First-principles data

- (100)-oriented TiNbSb surface (I4mm, No. 107), slab thickness = 8.8 Å: r2SCAN meta-GGA γ_surf 1.83 J/m^2
- CaSn2S5 (Pmmn, No. 59), two-dimensional crystal, thickness of 3 layers: optB88-vdW E_vac − E_CBM 5.34 eV
- Ni3Sn7 (Im-3m), neutral Sn vacancy (7-fold site), 40-atom cell: rev-vdW-DF2 (remark: doubtful) density of electronic states g(E) within roughly 0.4 eV on either side of the Fermi level 0.559 states/eV per atom
- Hf2ZrCo2Si3 (Cmcm, No. 63): HSE06 hybrid DFT density of electronic states g(E) within roughly 0.4 eV on either side of the Fermi level 0.495 states/eV per atom
- Sc5HfN6 (C2/m): HSE06 hybrid DFT density of electronic states g(E) within roughly 0.4 eV on either side of the Fermi level 0.106 states/eV per atom
- Y5TeSe5 (P-1), neutral Y vacancy (site 2 of 3), 33-atom cell: DFT (PBEsol) density of electronic states g(E) within roughly 0.4 eV on either side of the Fermi level 0.301 states/eV per atom
- (110)-oriented NbRu3Ge2 surface (P4/mmm, No. 123), slab thickness = 8.5 Å: DFT (PBEsol) γ_surf 1.82 J/m^2
- YbIr (Pm-3m), (110) surface, 6.9 Å film: HSE06 hybrid DFT (remark: doubtful) density of electronic states g(E) within roughly 0.2 eV on either side of the Fermi level 1.111 states/eV per atom
- ordered W0.6Mo0.4Si2 (I4/mmm, No. 139): PET-MAD-S 1.6 (machine-learned potential) enthalpy of formation -0.38 eV/atom
- Ti3C2N (C2/m, No. 12), Zr replacing Ti (site 2 of 2), 1 in every 15 substituted: MACE-MPA-0 (machine-learned potential) substitution energy E_sub 0.60 eV
- AuZn5 (P-62m): DFT (PBEsol) bulk elastic modulus 113 GPa
- Pt2Al, thin (100)-oriented layer, t ≈ 11 Å, outermost Pt atoms replaced with Au: HLE17 density of electronic states g(E) within roughly 0.2 eV on either side of the Fermi level 0.367 states/eV per atom
- Ta2Mo3 (R-3m): PET-OMat-S (machine-learned potential) (remark: without LO-TO splitting) top zone-centre optical mode 237 cm⁻¹
- LiBa4Ta3O12 (Im-3m, No. 229), neutral vacancy on the Ta sublattice, vs. pure elements, 40 atoms/cell: DFT-LDA (remark: doubtful: it includes the strain energy of another functional's geometry) defect formation enthalpy ΔHf 17.46 eV
- YAu2Al2 (I4/mmm), (100) surface, 6.1 Å film: TM WF 4.04 eV
- V5Se2S2 (C2/m, No. 12), neutral vanadium on the Se site, vs. pure elements, 27 atoms/cell: r²SCAN+rVV10+SOC (remark: doubtful: it includes the strain energy of another functional's geometry) defect formation enthalpy ΔHf 3.39 eV
- stibnite Sb2S3 (Pnma, No. 62), Cr replacing Sb (3-fold site), 1 in every 16 substituted: r²SCAN+rVV10 total spin moment per cell 3 μB, largest on-site spin moment 2.859 μB
- ordered Cs0.5K1.5AuSb (Pm, No. 6), neutral vacancy on the K sublattice (site 2 of 3), vs. pure elements, 32 atoms/cell: MACE-MPA-0+D3(BJ) (machine-learned potential) defect formation enthalpy ΔHf 1.26 eV
- (101)-oriented Zr4RuRh surface (P4/mmm, No. 123), slab thickness = 6.2 Å: HSE06 hybrid DFT theoretical bandgap 0.00 eV
- (100)-oriented Cu2Zn3 surface (Fdd2, No. 43), slab thickness = 6.5 Å: HSEsol (remark: doubtful: the cells may differ in a second way, such as a distortion that only some of them made, so their differences needn't come from the stated change) WF 4.78 eV
- Y5Zn2Bi (I4/mcm), neutral Y vacancy (12-fold site), 32-atom cell, from the pure elements: PET-OMat-S (machine-learned potential) defect formation enthalpy ΔHf 1.86 eV
- (101)-oriented Sr5Au4Ge surface (P4/mmm, No. 123), slab thickness = 11.0 Å: r2SCAN meta-GGA γ_surf 0.78 J/m^2
- (101)-oriented Rh5Ni4 surface (I4/mmm, No. 139), slab thickness = 6.6 Å: r2SCAN meta-GGA mean NN distance 2.470 Å, geometric slab thickness excluding atomic radii 5.188 Å, min. internuclear distance 2.453 Å
- RhPtPd2Ga2 (Pmc21, No. 26): DFT (PBEsol) minimum optical phonon frequency ω_min at the Γ point (imaginary modes negative) 78.24 cm⁻¹
- Y3Zn9Al2 (C2/m, No. 12), Cd replacing Al, 1 in every 4 substituted: DFT (PBEsol) substitution energy E_sub 0.34 eV
- (100)-oriented ordered Cs0.2K0.8H surface (C2/m, No. 12), slab thickness = 11.7 Å: r2SCAN meta-GGA ionization energy 3.91 eV
- (110)-oriented Pd4Au3 surface (Immm, No. 71), slab thickness = 11.4 Å: HSE06 hybrid DFT WF 5.41 eV
- ordered Hf0.25Zr0.5Ti0.25N (P3m1, No. 156): AM05 density of electronic states g(E) within roughly 0.4 eV on either side of the Fermi level 0.295 states/eV per atom
- Hf2Pd9Sn (P4/mmm, No. 123), neutral Hf on the Pd site (site 4 of 4), 24-atom supercell: r2SCAN meta-GGA density of electronic states g(E) within roughly 0.4 eV on either side of the Fermi level 0.337 states/eV per atom
- Ti3Pt5 (P4/mmm), neutral Pt vacancy (next to 5 Pt and 5 Ti), 32-atom cell, Pt-rich: rSCAN (remark: doubtful: it includes the strain energy of another functional's geometry) defect formation enthalpy ΔHf 1.85 eV
- ordered Rh5Si0.5Ge2.5 (Pm, No. 6): HSE06 hybrid DFT theoretical bandgap 0.00 eV
- PbTi2SnO6 (Amm2, No. 38), neutral interstitial Sn, 30-atom supercell: DFT (PBEsol) max. displacement of host atoms 1.068 Å